DFT results

Crystal  Symmetry  Case  Functional  Remark  Result
Ag2CdSiTe2Se2  C2  -  Boltzmann equation in r²SCAN+rVV10  -  mean width of the phonons, as a share of their frequency, in r2SCAN with dispersion forces at 300 K 8.5 %
Sr4As2O  I4/mmm  -  Boltzmann equation in r²SCAN+rVV10  -  mean width of the phonons, as a share of their frequency, in r2SCAN with dispersion forces at 300 K 36.8 %
Ag3Te2  P-421m  -  Boltzmann equation in r²SCAN+rVV10  -  mean width of the phonons, as a share of their frequency, in r2SCAN with dispersion forces at 300 K 8.5 %
As2Te2Se  R-3m  -  Boltzmann equation in r²SCAN+rVV10  relaxed again to a volume 8% larger than its try's  mean width of the phonons, as a share of their frequency, in r2SCAN with dispersion forces at 300 K 11.8 %
SiTe  P-3m1  temperature: 300  Boltzmann equation in r²SCAN+rVV10  -  mean width of the phonons, as a share of their frequency, in r2SCAN with dispersion forces at 300 K 4.3 %; share of the lattice thermal conductivity that is tunnelling between modes at 300 K by the Boltzmann equation in r2SCAN 3.00 %